Calculated properties

* thermal ALD of iridium on Ir(100) with Ir(CH₂CHCH₂)(CO)₃ as the precursor, followed by O₂ and then H₂, doses: 10 Pa for 2 s then 100 Pa for 10 s then 100 Pa for 10 s, with 5 s purges: a mean-field microkinetic model on optB88-vdW//rev-vdW-DF2 (worse than guessing on published processes) (remark: this model missed its lab check; the precursor already loosens a ligand as it lands; the model has no sink for the precursor's carbon, so any that stays limits growth; self-limited growth) net GPC (Ir, 200 °C) 4.9 atoms/nm²